DFT results

When an In atom (neighbours O at 2.03, 2.04, 2.20, 2.22 and 2.30 Å; H at 2.19 Å; nearest metal Ga at 3.07 Å; 2.19 Å from the defect) at an O vacancy holding two H (charge +1; as two H on metals; the missing O was bonded to 1 In and 2 Ga; nearest metals Ga at 1.8 Å, In at 2.4 Å, In at 3.1 Å, Ga at 3.3 Å and Ga at 3.4 Å) in amorphous indium gallium oxide with an atomic In:Ga ratio of 1:2 is calculated with DFT (r2SCAN) (remark: a learned potential made the glass; this method's Ga and In couplings were 30 to 70% too small in two measured radicals; the isotropic part lacks core polarization; this form is never the stable one in HSE06), the isotropic ¹¹⁵In hyperfine coupling is -93.0 MHz, the principal ¹¹⁵In hyperfine value (smallest in size) is -79.0 MHz, the principal ¹¹⁵In hyperfine value (middle in size) is -95.0 MHz and the principal ¹¹⁵In hyperfine value (largest in size) is -104 MHz.
We ran HSE06 ΔSCF on r2SCAN+rVV10 geometries on a Cl atom (bonded to Al; one of 3 alike) of intact adsorbed AlCl3 on Si3N4 (amorphous, 4.3 NH2 + 4.3 NH per nm²) (coverage = 0.86/nm2) (remark: its lab check passed, but had no case like this; one small patch, and a learned potential made the glass; the surface is metastable, as it has a lower form) and found that its core-level Cl 2p3/2 binding energy (from the vacuum level of the adsorbate-free surface, calibrated to one measured line) is 202.98 eV.
When Hf0.5Zr0.5O2 with the monoclinic P21/c structure, Gd acceptors on 12.5% of the cation sublattice, O-site vacancies (3.12%) providing charge compensation (epitaxially strained to the (001) plane of the polar phase at 0% biaxial strain, in its own lowest-energy orientation, single Hf14Zr14Gd4O62 SQS) is calculated with DFT (PBEsol) (remark: not checked against measurements), the shortest edge of the pseudocubic cell is 5.080 Å, the middle edge of the pseudocubic cell is 5.257 Å and the longest edge of the pseudocubic cell is 5.319 Å.
When the gas-phase reaction Fe(CO)4(OH2) → Fe(CO)3(OH2) + CO is calculated with ωB97M-V//PBE0-D3(BJ) (remark: this method missed its lab check; unsure, as CCSD(T) disagrees; a ground state's spin is unsure), the bond dissociation enthalpy at 298 K is 85.8 kJ/mol, the Gibbs energy of reaction at 298 K and 1 bar is 29 kJ/mol, the Gibbs energy of reaction at 500 K and 1 bar is -9 kJ/mol and the Gibbs energy of reaction at 700 K and 1 bar is -46 kJ/mol.
When one NH3 molecule in OSG (SiCOH) with two methyl groups per three Si atoms (modeled as Si27C18O45H54) (saddle-point configuration at the limiting constriction of one cell, centered 1.89 Å from the nearest atom of the unperturbed glass matrix, minimum contact distance 1.87 Å (H to H)) is calculated with r2SCAN+rVV10 (remark: the glass is a bond-switching model; a lower path may be missing), the harmonic wavenumber of the guest with the glass held still (7th highest mode) is 430 cm-1, the harmonic wavenumber of the guest with the glass held still (8th highest mode) is 320 cm-1, the harmonic wavenumber of the guest with the glass held still (9th highest mode) is 260 cm-1, the harmonic wavenumber of the guest with the glass held still (10th highest mode) is 220 cm-1 and the harmonic wavenumber of the guest with the glass held still (11th highest mode) is 180 cm-1.
When an In atom (bonded to 6 O; 3.68 Å from the defect) at interstitial H (charge +1; as a hydroxyl; nearest metals Zn at 2.4 Å, In at 2.6 Å, Ga at 2.6 Å, In at 2.8 Å and In at 3.1 Å) in amorphous multicomponent oxide with In, Ga and Zn cations in a mole ratio of 5:1:3 is calculated with HSE06 on r2SCAN geometries (remark: such values missed their lab check, which had only other elements; a learned potential made the glass; the sign means little, as η is near 1), the quadrupole coupling C_Q of ¹¹⁵In is 126 MHz.
We ran scalar-relativistic r2SCAN on the copper–osmium neutral-atom pair in isolation (lowest-energy electronic solution found, classical scattering integral over the repulsive part of the pair potential, energy as ECM) (remark: not checked against measurements) and found that its momentum-transfer cross section (at 100 eV) is 4.22 Å², its momentum-transfer cross section (at 300 eV) is 2.75 Å², its momentum-transfer cross section (at 1000 eV) is 1.60 Å² and its momentum-transfer cross section (at 3000 eV) is 0.908 Å².
When the reaction TaCl5 → TaCl4* + Cl* at a full inhibitor layer of (dimethylamino)trimethylsilane (bound by SiMe3(NMe2) → SiC5H14N* + ½ H2; 2.0 per nm²) on bare W(110) surface (in-plane cell area 1.48 nm², pressure of the gas 10 Pa) is calculated with transition-state theory on rev-vdW-DF2//r2SCAN+rVV10 (remark: not checked against measurements; from a constrained structure, not a true saddle; the inhibitors move aside, over an unknown barrier; the top may be a constrained point on the way into the layer; with estimated vibrations), the log10 of the net rate per site in s⁻¹, ignoring competing reactions (250 °C) is 1.6, the log10 of the net rate per site in s⁻¹, ignoring competing reactions (400 °C) is 1.1 and the log10 of the net rate per site in s⁻¹, ignoring competing reactions (550 °C) is 0.9.
When an iron substitutional on gallium in monoclinic IGZO (InGaZnO4) [P2/m] (Ga and Zn ordered in rows, charge +1, spin 2, about Cs symmetry, nucleus: Ga with 4 O at 1.87 to 1.91 Å, 3.1 Å from the atom with the most spin) is calculated with hybrid DFT (HSE06) (remark: the isotropic part lacks core polarization), the isotropic ⁶⁹Ga hyperfine coupling a is 7.82 MHz and the axial ⁶⁹Ga hyperfine coupling b (A∥ = a + 2b) is 0.95 MHz.
We ran transition-state theory on rev-vdW-DF2//r2SCAN+rVV10 on the reaction O-H* + Mo(cht)(CO)3 → O-Mo(CO)3(cht·H)* (Mo(cht)(CO)3 = tricarbonyl(cycloheptatriene)molybdenum) at a full inhibitor layer of trimethoxy(propyl)silane (bound by Si(nPr)(OMe)3 + H* → SiC5H13O2* + CH4O; 2.8 per nm²), less one molecule per cell, on amorphous SiO2 with 4.1 OH per nm² (1.45 nm² cell, gas at 10 Pa) (remark: not checked against measurements; an unconfirmed saddle; one patch of a glass that a learned potential made; the product can fall back, so it assumes a further step that takes 1 s; the slab has a lower form; with estimated vibrations) and found that its log10 of the net rate per site in s⁻¹, ignoring competing reactions (150 °C) is -13.2, its log10 of the net rate per site in s⁻¹, ignoring competing reactions (250 °C) is -13.4 and its log10 of the net rate per site in s⁻¹, ignoring competing reactions (350 °C) is -13.5.
When a surface O atom (bonded to 2 H and Hf; donating an H bond to O; 0.4 Å above the adsorbate-free surface's top heavy atom) beside reacted tBuCOOH (split into C5H9O2 (on Hf) and H (on O)) on hydroxylated monoclinic HfO2(-111), with 2.3 terminal OH and 2.3 bridging OH per nm² (coverage 0.76 per nm²) is calculated with HSE06 ΔSCF on r2SCAN+rVV10 geometries (remark: its lab check passed, but had no case like this; other products may be lower), the core-level O 1s binding energy (from the vacuum level of the adsorbate-free surface, calibrated to one measured line) is 538.50 eV and the core-level O 1s binding-energy shift (relative to the substrate's own line) is 3.30 eV.
When the gas-phase dissociation InEt⁺ → In + C2H5⁺ is calculated with ωB97M-V//ωB97X-D3(BJ) (remark: not checked against measurements), the dissociation energy at 0 K is 2.97 eV.
We ran r2SCAN+rVV10 on the reaction HfCp(OMe)3 → C8H13HfO3* + H* (by C-H scission, with the H going to the surface's N; HfCp(OMe)3 = (cyclopentadienyl)trimethoxohafnium) on bare TiN(100) (1.16 nm² cell) (remark: not checked against measurements) and found that its reaction energy (from the separated reactants to the adsorbed products) is -2.30 eV.
We ran LAK on r2SCAN geometries on lead-doped SiGe (F-43m) with a dopant concentration of 7.3×10²⁰ atoms/cm³ (3.12% of the germanium replaced) (neutral dopants arranged periodically in an ordered alloy, fixed undoped r2SCAN cell, without spin-orbit interaction) (remark: not checked against measurements) and found that its dopant scattering potential for electrons (rms matrix element times cell volume, between states 0.57 Å⁻¹ apart and 0.04 eV from the band edge) is 4 eV Å³.
When Ga on Al's site near the interface of amorphous Al2O3 on amorphous InGaZn4O7 (2.0 Å into the amorphous Al2O3 from interface 1, at a site bonded to 4 O) is calculated with hybrid DFT (HSE06) (remark: one site in one model), the net spin moment (charge state 0) is 0.00 μB, the length of the Ga atom's shortest bond, to O (charge state 0) is 1.837 Å and the intrinsic atomic orbital (IAO) charge of the Ga atom (charge state 0) is 1.11 e.
We ran transition-state theory on rev-vdW-DF2//r2SCAN+rVV10 on bis(ethylcyclopentadienyl)ruthenium adsorbed on a full inhibitor layer of benzotriazole (bound by benzotriazole → C6H5N3*; 1.9 per nm²), less one molecule per cell, on bare Ru(0001) surface (cell footprint 1.57 nm²) (remark: not checked against measurements; with estimated vibrations) and found that its Arrhenius activation energy of molecular desorption (250 °C) is 1.31 eV, its log10 of the rate constant of molecular desorption in s⁻¹ (150 °C) is 2.8, its log10 of the rate constant of molecular desorption in s⁻¹ (250 °C) is 5.9 and its log10 of the rate constant of molecular desorption in s⁻¹ (350 °C) is 7.9.
When a Zn atom (bonded to 5 O; 2.77 Å from the defect) at interstitial H (charge +1; as a hydroxyl; nearest metals Zn at 2.4 Å, Zn at 2.4 Å, In at 2.5 Å, Zn at 2.8 Å and In at 2.9 Å) in amorphous multicomponent oxide with In, Ga and Zn cations in a mole ratio of 5:1:6 is calculated with HSE06 on r2SCAN geometries (remark: such values missed their lab check; a learned potential made the glass), the quadrupole coupling C_Q of ⁶⁷Zn is 22.5 MHz.
When the complex formed by an arsenic substitutional and interstitial carbon in diamond cubic silicon (charge -1, atom: C with 2 Si at 1.81 to 1.82 Å and 1 As at 1.88 Å, part of the defect) is calculated with r2SCAN ΔSCF (remark: such values missed their lab check; one k-point can split like atoms by about 0.3 eV), the core-level C 1s binding-energy shift (relative to C on Si's site at charge 0) is -2.57 eV, the initial-state part of the C 1s shift (relative to C on Si's site at charge 0) is -2.38 eV and the final-state (screening) part of the C 1s shift (relative to C on Si's site at charge 0) is -0.19 eV.
We ran DFT (PBEsol) on Pca21-phase HfO2 doped with 6.25% La and 6.25% Sc (cation-site basis) and containing 3.12% compensating O vacancies (O-site basis) (zero stress, single Hf28La2Sc2O62 SQS cell, homogeneous polarization switching with polar and spacer layers interchanged) (remark: not checked against measurements) and found that its switching barrier is 55.7 meV per formula unit, its energy of the reversed state relative to the start, with the dopants left in place is 20.7 meV per formula unit and its spontaneous polarization (half the charge switched along c) is 44.2 μC/cm².
We ran PBEsol + dilute-defect thermodynamics on an aluminum interstitial in cubic purple plague (AuAl2) [Fm-3m] (remark: not checked against measurements) and found that its effective formation energy at low temperature (stoichiometric crystal) is 1.28 eV.
When rhombohedral InGaZnO4 (R3m) with Sn substituting for 25% of the Zn (3.1×10²¹ dopants per cm³) (Ga and Zn ordered into separate layers, periodic impurities in the neutral charge state, lattice vectors from r2SCAN before doping, SOC off) is calculated with DFT (r2SCAN) (remark: not checked against measurements), the shift of the valence band edge on doping (aligned at the host's cores) is -0.390 eV, the spectral weight kept by the valence band edge is 67 % and the share of the valence band edge on Sn is 0.4 %.
When an adlayer of NH on Si-terminated C54-TiSi2(111) (1.36 nm² cell) is calculated with RPBE//rev-vdW-DF2 (remark: not checked against measurements; the surface itself rearranges; a forced packing, past saturation), the mean formation energy per adsorbate (16.9 per nm², against NH3(g) and H2(g)) is 0.29 eV.
When the reaction Si-Si + HF → Si-F + H-Si of one molecule with one Si-Si bond in amorphous hydrogenated silicon-rich nitride (SiN:H) with 13 atomic percent hydrogen (simulation cell Si52N56H16) (at one 2.6 Å bond picked for a low transition state, with the attacked Si bonded to 2 N and 2 Si, and the leaving Si to 1 N and 3 Si at angles of 109°, 112° and 126° to the bond, with the molecule beside it, before it reacts) is calculated with r2SCAN+rVV10 (remark: the glass is a bond-switching model), the distance from the attacked Si to the leaving Si is 2.59 Å, the distance from the attacked Si to the molecule's F is 3.55 Å, the distance from the molecule's F to the transferred H is 0.98 Å and the distance from the leaving Si to the transferred H is 3.98 Å.
When an oxygen–tin divacancy in cassiterite (tin dioxide) (charge -1, spin 1/2, about C1 symmetry, nucleus: Sn with 6 O at 2.02 to 2.08 Å, 2.07 Å from the atom with the most spin) is calculated with hybrid DFT (HSE06) (remark: the isotropic part lacks core polarization), the isotropic ¹¹⁹Sn hyperfine coupling a is 232 MHz and the axial ¹¹⁹Sn hyperfine coupling b (A∥ = a + 2b) is 5.41 MHz.
When B/Ir(111) adlayer system with atomic B (1.03 nm² of surface per periodic cell) is calculated with rev-vdW-DF2, the mean formation energy per adsorbate (1.0 per nm², against BH3(g) and H2(g)) is -1.48 eV, the mean formation energy per adsorbate (3.9 per nm², against BH3(g) and H2(g)) is -1.37 eV, the mean formation energy per adsorbate (7.8 per nm², against BH3(g) and H2(g)) is -1.28 eV, the mean formation energy per adsorbate (9.7 per nm², against BH3(g) and H2(g)) is -1.26 eV, the mean formation energy per adsorbate (11.6 per nm², against BH3(g) and H2(g)) is -1.25 eV and the mean formation energy per adsorbate (23.3 per nm², against BH3(g) and H2(g)) is -1.15 eV.
We ran r2SCAN+rVV10 on the reaction Ti(NMe2)4 → Ti(NMe2)3* + NMe2* (dissociative adsorption) on molybdenum (110) surface with half a monolayer of oxygen adsorbed in three-fold hollows in a (2×1) pattern (cell cross-section 1.12 nm² parallel to the surface) and found that its Ti-N distance at the transition state (a bond that the reaction breaks) is 2.29 Å and its lower bound on the transition state's imaginary frequency is 38 cm-1.
We ran HISS on interstitial N2 in a-In2O3 (void-adjacent site where it sits as molecular N2 in charge state 0, neither N bonded to a metal, EF at the CBM, relative to N2 gas) (remark: a learned potential made the glass; not checked against measurements; without dispersion; one site in one model) and found that its formation energy (charge 0) is 1.45 eV.
We ran ωB97X-D3(BJ) on the gas-phase reaction WF6 + Si(OCH3)(OSiH3)3 → W(CH3O)F5 + SiF(OSiH3)3 (second reactant: a molecular model of a methoxy group; surface modeled: silica) and found that its W-F distance (reacting bond in the first reactant) is 1.84 Å, its W-F Mayer bond order (reacting bond in the first reactant) is 1.09, its Hirshfeld charge on the W in the first reactant is 0.99 e, its Si-O distance (reacting bond in the second reactant) is 1.62 Å, its Si-O Mayer bond order (reacting bond in the second reactant) is 1.24 and its Hirshfeld charge on the Si at the reaction site in the second reactant is 0.6 e.
We ran r2SCAN+rVV10 on antipolar orthorhombic (Pbca) Hf0.5Zr0.5O2 doped with 6.25 cat.% Gd, charge-compensated by oxygen vacancies on 1.56% of the O sites (zero external stress, random alloy modelled by one Hf15Zr15Gd2O63 SQS) (remark: not checked against measurements) and found that its energy relative to the polar Pca21 phase is -12.3 meV per formula unit.
When the third transition state in the aqueous cleavage of the Si-N bond of Si(OH)2-NH in the ring Si(OH)2NH(SiH2NH)2 (a cluster model of silicon nitride) by F⁻ (3 further explicit waters, etchant at 1 mol/L, associative path; at this point: Si-N breaks and H transfer) is calculated with ωB97M-V/SMD//B3LYP-D4, the Si-N Wiberg bond order (bond to the leaving group) is 0.21, the intrinsic atomic orbital charge on the central Si is 1.88 e and the intrinsic atomic orbital charge on the leaving N is -0.99 e.
We ran HSE06-D3(BJ)//r2SCAN+rVV10 on the reaction O-[C3H9Si]* + HfCl4 → O-HfCl3* + [C3H9Si]Cl at a full inhibitor layer of (dimethylamino)trimethylsilane (bound by SiMe3(NMe2) + H* → SiC3H9* + C2H7N; 2.7 per nm²), less one molecule per cell, on amorphous MoO3 slab with a surface OH density of 4.1 per nm², modeling the native oxide on molybdenum (cell footprint 1.46 nm²) (remark: not checked against measurements; one patch of a glass that a learned potential made) and found that its transition-state energy (relative to the separated reactants) is 0.60 eV, its activation barrier (from the adsorbed state) is 1.69 eV, its reaction energy (from the separated reactants to the adsorbed products) is -0.75 eV and its reaction energy (from the separated reactants to the separated products) is -0.05 eV.
When polar Pca2₁ HfO2 containing Mn on 6.25% of cation sites together with compensating O-site vacancies on 3.12% of O sites (zero external stress, random alloy modelled by one Hf30Mn2O62 SQS) is calculated with r2SCAN+rVV10, the mean static permittivity (at fixed strain) is 20.6, the static permittivity along the long axis a (at fixed strain) is 18.5, the static permittivity along b (at fixed strain) is 21.4 and the static permittivity along the polar axis c (at fixed strain) is 22.0.